1. 2-atom Ir nanocluster on the Ge(100)-(2×1) surface whose dimer atoms are each terminated by one H, best structure found, including reacted configurations: r2SCAN+rVV10 (remark: this method missed its lab check; may include a change of the surface itself; it reacts with the surface, and a lower structure may well be missing) E_b/n relative to isolated adatoms (positive = attractive) 0.93 eV, E_form per atom (vs. bulk metal) 1.50 eV, E_bind per atom, free-atom reference (positive = stable) 6.08 eV
2. one Sb atom on free-standing monolayer h-BN with a single B vacancy whose 3 rim atoms are replaced by O, in its adsorbed configuration: r2SCAN+rVV10 electrons lost by Sb according to Bader charge analysis 0.03 e, Hirshfeld magnetic moment of Sb 2.84 μB, net spin moment 3 μB, r_min(Sb–O) 3.62 Å
3. hydroxylated monoclinic HfO2(-111) surface (2.3 terminal OH/nm², 2.3 bridging OH/nm²), surface O atom (bonded to 2 H and Hf; donating an H bond to O; 0.2 Å above the adsorbate-free surface's top heavy atom) beside intact adsorbed W(CO)6, coverage = 0.76/nm2: PBEsol ΔSCF on r2SCAN+rVV10 geometries (remark: its lab check passed, but had no case like this; a bond of the surface opens) O 1s BE (vs. E_vac of the adsorbate-free surface, one-point calibration to experiment) 539.37 eV, oxygen 1s core-electron binding energy shift (ΔCEBE) from the same level in the substrate 4.02 eV
4. cluster of 4 Ru atoms on the bare (0001) surface of α-Al2O3, before reaction with the surface: r2SCAN+rVV10 (remark: this method missed its lab check; the flat form isn't level) energy of the heaped or upright form less the flat-lying form 0.62 eV
5. SiO2/Si(001) under 1.5% biaxial compressive strain, O atom (bonded to 2 Si at 1.61 Å with an angle of 134°; 2.7 Å into the amorphous SiO2 from the interface) in a stack: HSE06 (remark: one small model of the interface) IAO atomic charge of oxygen in the electronic ground state -0.93 e
6. interstitial O in amorphous In-Ga-Zn oxide (In:Ga:Zn = 2:3:1), at a site where it rests at charge 0 as a peroxide ion, with O bonded to Ga at 2.11 Å, In at 2.20 Å, In at 2.54 Å, and O bonded to Ga at 2.16 Å, In at 2.17 Å, In at 2.48 Å: r²SCAN (remark: a learned potential made the glass; not checked against measurements, and a related check on crystals missed; a single hole may be bound too weakly; one site in one model; includes a lasting rearrangement of the glass; a lower form of another sort isn't counted) E_CBM - E(0/-) 0.68 eV, E_CBM - E(-/2-) 1.38 eV, E(0/-) - E_VBM 1.02 eV, E(-/2-) - E_VBM 0.33 eV
7. amorphous InGaZnO4, In atom (bonded to 5 O; 3.67 Å from the defect) at an O vacancy holding one H (charge -1; as H on metal; the missing O was bonded to 2 Ga and 1 Zn; nearest metals Zn at 1.6 Å, Ga at 1.8 Å, Ga at 1.9 Å, Zn at 3.2 Å and In at 3.3 Å): HSE06 on r2SCAN geometries (remark: such values missed their lab check, which had only other elements; a learned potential made the glass; it may ionize in a larger cell; metals trap two of the electrons, and in HSE06 such forms are almost never as stable as charge +1) ¹¹⁵In quadrupolar coupling constant C_Q 206 MHz
8. HCOOH on the 0.25 ML fcc-O (2×2) precovered Ir(111) surface, 0.98 intact molecules per nm²: r2SCAN+rVV10 (remark: not checked against measurements) adsorption energy, defined as E(adsorbate/surface) − E(surface) − E(free adsorbate) -1.13 eV
9. gas-phase reaction HfI4 + Si(OSiH3)3 → HfI3 + SiI(OSiH3)3, second reactant: a molecular model of an E′ centre, which is a threefold Si with an unpaired electron; surface modeled: silica: ωB97M-V//ωB97X-D3(BJ) (remark: not checked against measurements; the saddle lies below the separated products; another of the model's groups binds in the highest saddle, which may lie too low; strong spin-orbit coupling is left out) activation enthalpy at 298 K relative to the separated reactants on the doublet surface -16.5 kJ mol⁻¹
10. InAs (F-43m) with S on 1.56% of the As sites (2.8×10²⁰ cm⁻³), periodic array of neutral dopants, at the undoped r2SCAN+rVV10 lattice, no spin-orbit coupling: r²SCAN (remark: not checked against measurements) rms electron–defect scattering matrix element of the dopant multiplied by supercell volume Ω, for q = 0.45 Å⁻¹ at 1.25 eV from the conduction band edge 110 eV Å³
11. bare Cu(111), ordered monolayer of the phosphonic acid C18H39O3P (R-PO(OH)2 → RPO3* + H2, R = octadecyl), 5.21 molecules per nm², 2 per cell: r2SCAN+rVV10 on rev-vdW-DF2 geometries (remark: this kind of calculation missed its lab check; such changes were mostly too negative; includes a rearrangement of the surface) work function difference (coated minus uncoated) -0.59 eV
12. saddle point for the gas-phase MoOCl4 + HCOOH → MoO(HCOO)Cl3 + HCl protonolysis reaction, on the S = 0 spin surface: ωB97X-D3(BJ) length of the breaking Mo–Cl bond 4.21 Å, MBO(Mo–Cl) for the breaking bond 0.04, length of the breaking H–O bond 1.97 Å, MBO(H–O) for the breaking bond 0.00, r_Mo–O (forming bond) 1.97 Å, Mayer bond order of the forming Mo-O bond 0.86
13. sp²-bonded amorphous BN, one NH3 molecule, min.-energy site, 1 cell, d(center–nearest atom) = 2.03 Å in pristine glass, min. contact d(N···B) = 1.53 Å: PBE0-D3(BJ) on r2SCAN+rVV10 geometries (remark: not checked against measurements; the glass is a bond-switching model; bonds of the glass change; for the intact gas, which may also react with the glass) binding energy of the dissolved species in the host (free gas as zero, negative if bound) -3.11 eV
14. clean Si0.5Ge0.5(001)-2×1, band of the antisymmetric Si-H stretch of SiH3 bonded to Si (one mode per cell) at the reacting site after the step SiH4(g) → SiH3* + H* (at the two atoms of one dimer (bare Si and bare Si)), computational cell 2.5 nm² in area: rev-vdW-DF2 (remark: the product may have lower forms) average length of the stretching bonds 1.497 Å
15. a vacancy of O at the 180° domain wall on (010) in polar orthorhombic (Pca21) Hf0.5Zr0.5O2, with the tetragonal pattern reversed and the polar layers in register, which is locally Pbca, cations ordered in planes that alternate along c, at +1% biaxial strain across the polar axis, charge +2, defect at (0.25, 0.25, 0.25) of the non-polar parent's cell, 4-fold O site, one defect per 53 Å² of wall, wall moving with oxygen crossing the cation plane: PBEsol on r2SCAN+rVV10 geometries (remark: not checked against measurements; uncorrected for its images' field, which can attract the wall) activation energy for the domain wall to step through the defect (easier direction) 1.141 eV, activation energy for the domain wall to step through the defect (harder direction) 1.174 eV, overall activation energy for the domain wall to cross the defect, easier direction 1.150 eV, highest overall energy barrier for domain-wall motion past the defect in the harder direction 1.224 eV
16. H-saturated Si(100)-2×1 (two H per dimer, one on each Si), band of the rock of CH3 bonded to Si (mixed with the antisymmetric Si-C stretch of CH3 bonded to Si; the 2nd highest in wavenumber of 3 such; 2 modes per cell) at the reacting site after the step Si-H* + SiMe3(NMe2) → Si-SiMe3* + HNMe2, computational cell 1.2 nm² in area: rev-vdW-DF2 (remark: the product may have lower forms) intensity-weighted ⟨ν̃_harm⟩ 729 1/cm
17. fluorite-type CoSi2 (Fm-3m), Mn on Co's site: RPBE (remark: not checked against measurements) Ω_rel 3.9 Å3, local moment of the impurity atom 1.5 μB, ΔM_tot (defective minus pristine cell) 1.8 μB, dE_f/dε for biaxial strain in the (001) plane, tension positive -31 meV/%, dE_f/dε (uniaxial stress ∥ [100], tensile ε > 0) -10 meV/%
18. vanadium disilicide (VSi2) (#180), off-center substitutional F at the V site: LAK + defect scattering theory (remark: not checked against measurements; only the initial slope, as a whole at.% may add far less; another form has nearly the same energy) Tr(Δρ_0)/(3c) (c → 0) 83.3 μΩ cm per at.%
19. conversion of HCl and Ti(OH)3(NH2) to NH3 and TiCl(OH)3 in an aqueous medium, in pure water, 1 M undissociated molecules, continuum solvation only: LC-ωPBE-D3(BJ)/SMD//B3LYP-D4 (remark: checked against only a few measurements) G(products) − G(reactants) at 25 °C -41.7 kJ mol⁻¹
20. hydroxylated monoclinic ZrO2(-111) with 4.5 bridging OH nm⁻², reaction [C4H9S]* + MoO2Cl2 → Cl* + [C4H9S]MoO2Cl at a full inhibitor layer of butanethiol (bound by BuSH + OH* → C4H9S* + H2O; 3.0 per nm²), less one molecule per cell,, 1.33 nm² slab cell, gas phase at 10 Pa: transition-state theory on optB88-vdW//r2SCAN+rVV10 (remark: not checked against measurements; no saddle was found; the adsorbed product is only the whole precursor, with a bridging ligand; the products lie above the transition state; with estimated vibrations) log10 of the net turnover frequency in s⁻¹ at 250 °C, neglecting competing reactions -2.1, log10 of the net turnover frequency in s⁻¹ at 400 °C, neglecting competing reactions 2.8, log10 of the net turnover frequency in s⁻¹ at 550 °C, neglecting competing reactions 3.9
21. reaction TiF4* + SiI3* → TiF3* + SiFI3* on Si-terminated C49-TiSi2(021) (axes a < c < b): harmonic transition-state theory on rev-vdW-DF2 (remark: this method missed its lab check on barriers; the surface itself rearranges; further bonds break past the saddle) log10 of the backward rate constant in site⁻¹ s⁻¹ at 300 °C and unit coverages 11.4
22. interstitial H near the a-SiO2/a-InGaZnO4 interface, 1.9 Å inside a-InGaZnO4 from interface 2, coordinated by 1 O (q = +1) or 1 Zn (q = -1): TASK (remark: one site in one model; one charge is only metastable; the glass itself may hold the carrier; the H stays a proton, with its electrons on the stack's own atoms; the same calculation in HSE06 missed its lab check) defect level (+1/0) above E_V of a-InGaZnO4 3.38 eV
23. amorphous Si3N4 with 4.3 NH2 and 4.3 NH per nm², etch step (*N)3Si(OH) + H2O(g) → (*N)2Si(OH)2 + *NH (H2O breaking the Si-N back bond, with a neighbouring group of the surface as the proton's relay), at the Si that starts bonded to O at 1.65, N at 1.74, N at 1.75 and N at 1.77 Å, whose 1.75 Å bond breaks, 1.16 nm² cell: r2SCAN+rVV10 (remark: this method missed its lab check on barriers; its edge-sharing tetrahedra may be unusually reactive; one patch of a glass that a learned potential made; one site of one small amorphous model; the surface is metastable, as it has a lower form) intrinsic activation barrier (referenced to the adsorbed reactants) 2.18 eV, saddle-point energy relative to the separated-reactant asymptote 1.57 eV, reverse activation energy 2.29 eV
24. non-crystalline In–Ga–Zn oxide with [In]:[Ga]:[Zn] = 5:1:6, In atom (with a share of the trapped electrons; neighbours O at 2.07, 2.11, 2.16 and 2.29 Å; nearest metal Zn at 2.69 Å; 2.02 Å from the defect) at an O vacancy (charge 0; the missing O was bonded to 2 In and 2 Zn; nearest metals Zn at 1.7 Å, In at 1.8 Å, In at 2.0 Å, Zn at 2.4 Å and Zn at 3.1 Å): LAK ΔSCF on r2SCAN geometries (remark: not checked against measurements; a learned potential made the glass) In 3d core-level binding energy shift relative to the In average in the defect-free film 0.08 eV
25. Al2O3/GaN(0001) interface, O atom (bonded to 1 H at 0.97 Å and 2 Al at 1.85 to 2.05 Å; bonded to the added H; 3.9 Å into the amorphous Al2O3 from the interface at the N face (000-1) of GaN) at interstitial H (charge +1; 3.5 Å into the amorphous Al2O3 from the interface at the N face (000-1) of GaN) in a stack: r2SCAN ΔSCF on HSE06 geometries (remark: atoms' shifts narrowly missed their lab check; one small model of the interface; the glass has partly ordered; includes a wider rearrangement of the stack) O 1s binding energy shift relative to the average inside the defect-free amorphous Al2O3 1.31 eV
26. Ru(0001) with a terrace F density of 8.9 per nm², etch step *RuOF2 + *F → RuOF3(g) (the Ru is an adatom, and takes F from the terrace), periodic surface cell, 1.01 nm² in area: r2SCAN+rVV10 Bader charge on the reacting F atom in the transition state -0.63 e
27. amorphous Ta2O5 film surface with an areal OH density of 4.7/nm², reaction O-H* + Ru(PhEt)(Et-chd) → O-Ru(PhEt)(Et-chd·H)* (Ru(PhEt)(Et-chd) = (1-ethyl-1,4-cyclohexadiene)(ethylbenzene)ruthenium), 1.27 nm² of surface per supercell: HSE06-D3(BJ)//r2SCAN+rVV10 (remark: r2SCAN+rVV10 missed its lab check on barriers; a lower path may exist; a structure isn't fully relaxed; one patch of a glass that a learned potential made; the slab has a lower form) ΔE‡ (from the adsorbed state) 0.67 eV, ΔE‡ relative to the separated reactants -1.03 eV
28. quartz (silica) (#154), O interstitial (O(i)), lowest formation energy configuration for each q: HSE06 (remark: not checked against measurements) lowest principal elastic dipole moment at charge 0 (positive sign: defect expands the lattice) -1.2 eV, P_2 (q = 0), elastic dipole tensor eigenvalue with P_1 ≤ P_2 ≤ P_3 (positive for expansion) -0.3 eV, P_1 in the 0 charge state (elastic dipole principal values ordered P_1 ≥ P_2 ≥ P_3, positive for dilatation of the crystal) 11.8 eV
29. W(110) (clean surface), reaction Zr(NMe2)4 → C8H23N4Zr* + H* (by C-H scission; Zr(NMe2)4 = tetrakis(dimethylamido)zirconium) at a full inhibitor layer of acetic acid (bound by AcOH → C2H3O2* + ½ H2; 7.4 per nm²), less one molecule per cell,, 1.48 nm² of surface per supercell: r2SCAN+rVV10 (remark: an unconfirmed saddle) Bader charge on the reacting C atom in the transition state 0.56 e, Bader charge on the reacting H atom in the transition state -0.31 e
30. RhO(EtCp) adsorbed on Rh(111): rev-vdW-DF2 (remark: this method missed its lab check) E_f (vs. Rh(s), CH4(g), H2O(g), H2(g)) 6.43 eV
31. interstitial O in amorphous In-Ga-Zn oxide (In:Ga:Zn = 2:1:1), at a site where it rests at charge 0 as a peroxide ion, with O bonded to Zn at 2.06 Å, In at 2.18 Å, In at 2.40 Å, and O bonded to In at 2.16 Å, In at 2.19 Å, Zn at 2.28 Å: r²SCAN (remark: a learned potential made the glass; not checked against measurements, and a related check on crystals missed; a single hole may be bound too weakly; one site in one model) E_CBM - E(0/-) 0.61 eV, E_CBM - E(-/2-) 0.79 eV, E(0/-) - E_VBM 0.43 eV, E(-/2-) - E_VBM 0.25 eV
32. CuAl2 (I4/mcm): r2SCAN + defect scattering theory (remark: not checked against measurements) ρ_0 per at.% excess Cu (dilute limit, Cu_Al antisites) 2.60 uOhm cm, ρ_0 per at.% excess Al (dilute limit, Al_Cu antisites) 1.45 uOhm cm